{"formula": "Au3Ag7", "sg": "C2/m", "case": "(001) surface, 14.3 Å film", "xc": "v2-sregTM", "remark": "doubtful", "density of states within about 0.2 eV of the Fermi level [states/eV per atom]": 0.313}
{"formula": "Sb3Te2Se2", "sg": "C2/m, #12", "case": "(001) surface, 14.3 Å thick", "xc": "r2SCAN+D3(BJ)-ATM", "density of states within about 0.2 eV of the Fermi level [states/eV per atom]": 0.298}
{"formula": "Al2LaBaGe2", "sg": "P-3m1, #164", "case": "(11-20) surface, 4.3 Å thick", "xc": "r2SCAN+SOC", "density of states within about 0.2 eV of the Fermi level [states/eV per atom]": 0.726}
{"formula": "Sc3P", "sg": "Pnma, #62", "case": "(010) surface, 12.4 Å thick", "xc": "LDA", "density of states within about 0.2 eV of the Fermi level [states/eV per atom]": 1.271}
{"formula": "Pd3NbMg2", "sg": "P4/mmm, #123", "case": "(110) surface, 4.1 Å thick", "xc": "HSE06", "density of states within about 0.2 eV of the Fermi level [states/eV per atom]": 0.645}
{"formula": "Sc2AuAl3", "sg": "P63/mmc", "case": "(10-10) surface, 9.3 Å film", "xc": "PBEsol", "density of states within about 0.2 eV of the Fermi level [states/eV per atom]": 0.903}
{"formula": "AlZn2Pd5", "sg": "I4/mmm, #139", "case": "(100) surface, 8.0 Å thick", "xc": "r2SCAN", "density of states within about 0.2 eV of the Fermi level [states/eV per atom]": 0.326}
{"formula": "Sc6FeSe2", "sg": "P-62m", "case": "(10-10) surface, 12.7 Å film", "xc": "HISS", "density of states within about 0.2 eV of the Fermi level [states/eV per atom]": 0.477}
{"formula": "Cu4Pd5W", "sg": "P4/mmm, #123", "case": "(110) surface, 5.9 Å thick", "xc": "HSE06", "remark": "doubtful", "density of states within about 0.2 eV of the Fermi level [states/eV per atom]": 0.259}
{"formula": "ScLaP2", "sg": "R-3m, #166", "xc": "r2SCAN", "density of states within about 0.2 eV of the Fermi level [states/eV per atom]": 0.100}
{"formula": "VHfCr2N4", "sg": "R3m, #160", "case": "(11-20) surface, 7.6 Å thick", "xc": "PBEsol", "remark": "doubtful", "density of states within about 0.2 eV of the Fermi level [states/eV per atom]": 0.508, "spin polarisation near the Fermi level [%]": 5.87, "largest spin moment on one atom [μB]": 2.195}
{"formula": "GaCuV2", "sg": "P21/m, #11", "case": "(010) surface, 7.8 Å thick", "xc": "HISS", "density of states within about 0.2 eV of the Fermi level [states/eV per atom]": 0.461}